DFT results

barium zirconate (R-3c, no. 167), Al_Zr defect by r²SCAN with HSE06 band edges (remark: further charges may be stable) -> zero phonon line (electron capture at charge 0) 3.77 eV, relaxation energy (electron capture at charge 0) 1.15 eV, mean phonon energy (electron capture at charge 0) 51 meV, lower bound on the Huang Rhys factor (electron capture at charge 0) 22.5, classical barrier to nonradiative capture (electron capture at charge 0) 1.48 eV, emission peak if radiative (electron capture at charge 0) 2.61 eV